Computed values

trigonal Cd1 Mg4 Te5 [P3m1], N interstitial defect (N_i) / r2SCAN+rVV10 / binding energy of one added N atom: -2.69 eV / volume that one added N atom takes up: 3.1 Å³ / change of the cell's net moment with one N atom added: 1 μB
hexagonal Pb3 Sc5 [P63/mcm], (0001) facet / r2SCAN+rVV10 / work function: 2.99 eV
orthorhombic Ru63 Sb1 [Fmm2] / r²SCAN / bulk modulus: 333 GPa
orthorhombic Na2 Se2 Zn1 [Ibam] / r²SCAN / shear modulus: 13 GPa / Young's modulus: 34 GPa
PtTe2 [P-3m1] / r2SCAN+D4 / exfoliation energy: 23.2 meV/Å²
tetragonal As2 Ni4 Sr1 [P42/mnm] / r²SCAN / shear modulus: 59 GPa / Young's modulus: 153 GPa
monoclinic Ir1 O4 Sc1 [P21/c], S interstitial defect (S_i) / r²SCAN / volume that one added S atom takes up: 14.3 Å³ / change of the cell's net moment with one S atom added: 0.00 μB
tetragonal Be1 Cd3 S4 [I-42m] / r²SCAN / density: 4.47 g/cm³ / energy above competing phases: 32 meV/atom / cohesive energy: 3.23 eV/atom
tetragonal strontium molybdate, (001) facet / r2SCAN+rVV10 / surface energy: 0.67 J/m2
monoclinic C64 O64 Pb1 Ru15 [C2/m] / r2SCAN+rVV10 / magnetic moment: 0.00 μB/atom
monoclinic GdI3 (gadolinium(III) iodide) [C2/m] / HSE06 / computed band gap: 3.50 eV
rhombohedral Zn2P2S6 (zinc phosphorus trisulfide) [R-3] / r2SCAN+rVV10 / shear modulus: 20 GPa / Young's modulus: 51 GPa
cubic Ag2 Cd1 La1 [Fm-3m], (331) facet / r²SCAN / work function: 3.37 eV
W7Mo [Im-3m], dilute Ti solute / r²SCAN / heat of solution of Ti: -0.84 eV / heat of solution of Ti at saturation: -0.03 eV / change of volume by one atom of Ti: -0.6 Å³
Y5CS4 [I4/m] / r2SCAN+rVV10 / magnetic moment: 0.00 μB/atom
triclinic Nb8 O48 Sb7 Sc1 Ti8 [P1] / r2SCANh / computed band gap with spin-orbit coupling: 3.32 eV / density: 5.29 g/cm³ / energy above competing phases: 28 meV/atom
BeSO4 [I-4] / HSE06 / computed band gap: 9.25 eV
cubic Sb31 Sc32 Si1 [Im-3m] / PBEsol / magnetic moment: 0.00 μB/atom
orthorhombic Cd1 S2 Y4 [Cmcm], (023) facet / r2SCAN+rVV10 / surface energy: 1.18 J/m2
K3I2Br [P-3m1] / r2SCAN+rVV10 / magnetic moment: 0.00 μB/atom
B2 iron rhodium [Pm-3m], (210) facet / r²SCAN / surface energy: 2.37 J/m2
rhombohedral P2 Te4 Zr5 [R-3m] / r2SCAN+rVV10 / shear modulus: 37 GPa / Young's modulus: 92 GPa
trigonal Ir2 Mo1 Ti3 [P-3m1], (12-32) facet / r²SCAN / surface energy: 3.00 J/m2
Ag2HgGeTe3S [Cm], Pt on Ag's site / the study of a defect (r2SCAN+rVV10, along one configuration coordinate) / width of the defect's emission band at half its height, at 300 K: 0.21 eV / defect's Huang-Rhys factor: 9.5